[DFT-r2SCAN] non-crystalline In–Ga–Zn oxide with [In]:[Ga]:[Zn] = 2:1:2, O atom (bonded to 2 In and 2 Zn; 3.76 Å from the defect) at an O vacancy with one H 3.2 Å away (charge -1; as H on metal; the missing O was bonded to 1 In, 1 Ga and 2 Zn; the metals nearest to the vacant site are Ga at 1.5 Å, In at 1.9 Å, Zn at 2.2 Å, In at 3.0 Å and In at 3.6 Å) (remark: not checked against measurements; a learned potential made the glass; metals trap two of the electrons, and in HSE06 such forms are almost never as stable as charge +1; without the cell's charged background, about 0.2 eV higher per unit of positive charge; with the core hole its sign may differ): initial-state O 1s binding-energy shift (relative to its element's mean in the defect-free film) = 0.01 eV, initial-state O 1s binding-energy shift (relative to the same atom without the defect) = -0.11 eV
[r2SCAN+rVV10] polar orthorhombic (Pca21) HfO2 with Sc on 12.5% of the cation sites and W on 6.25% of the cation sites, stress-free, one quasi-random Hf26Sc4W2O64 cell: effective coordination number of Sc = 6.5, mean bond length of Sc = 2.150 Å, effective coordination number of Hf = 6.7, mean bond length of Hf = 2.125 Å, effective coordination number of W = 5.9, mean bond length of W = 1.945 Å
[DFT-HSE06] cubic Y2O3 (space group Ia-3), Cl on O's site, charge 0, spin 1/2, about C1 symmetry, nucleus: Y with 6 O at 2.27 to 2.34 Å, 3.62 Å from the atom with the most spin (remark: hardly checked against measurements for such a metal; the orbital term is left out, and may be large; the isotropic part lacks core polarization): isotropic ⁸⁹Y hyperfine coupling a = -23.0 MHz, axial ⁸⁹Y hyperfine coupling b (A∥ = a + 2b) = -1.38 MHz
[r2SCAN with a full core hole] amorphous Ga-Zn oxide (Ga:Zn = 1:1), O atom (neighbours Ga at 1.88 Å (which has 4 O), Ga at 1.88 Å (4 O), Ga at 1.97 Å (5 O)), defect-free, quenched sample 5, 1 eV broadening, energy scale calibrated to ZnO's measured peak (remark: not checked against measurements; a learned potential made the glass): peak cross-section of the O K-edge absorption (1st of 2 peaks) = 1.49 Mb, peak cross-section of the O K-edge absorption (2nd of 2 peaks) = 0.39 Mb
[r2SCAN+rVV10] polar Pca2₁ ZrO2 with cation-site fractions of 3.12% Ge and 3.12% Ce, stress-free, Zr30GeCeO64 SQS supercell, one configuration (remark: not checked against measurements): lattice constant a = 5.287 Å, lattice constant b = 5.064 Å, lattice constant c = 5.091 Å
[PBEsol on HSE06 geometries] monoclinic HfO2 (space group P21/c), interstitial Ir (Ir(i)), charge 0, spin 1/2, about C1 symmetry, nucleus: Ir with 4 O at 2.07 to 2.47 Å and 4 Hf at 2.51 to 2.83 Å, part of the defect and with the most spin (remark: transition-metal guests' couplings missed their lab check; this charge is never the stable one; the orbital term is left out, and may be large; the isotropic part lacks core polarization): axial ¹⁹³Ir hyperfine coupling b (A∥ = a + 2b) = -13.7 MHz
[ωB97M-V//r2SCAN+rVV10] MoCl5 adsorbed on bare AlN(10-10), coverage 1.08 per nm², intact (remark: not checked against measurements; partly dissociated, with a bond stretched by over 18%; at best metastable, as a reacted form is lower in r2SCAN+rVV10): adsorption energy (negative if bound) = -6.47 eV
[DFT-r2SCAN] amorphous In-Zn-O with In:Zn = 1:2, Zn atom (bonded to 5 O; 3.71 Å from the defect) at interstitial H (charge +1; as a hydroxyl; nearest metals Zn at 2.3 Å, Zn at 2.5 Å, In at 2.7 Å, In at 2.7 Å and In at 2.7 Å) (remark: such values missed their lab check; a learned potential made the glass): quadrupole coupling C_Q of ⁶⁷Zn = -15.5 MHz, field-gradient asymmetry η = 0.04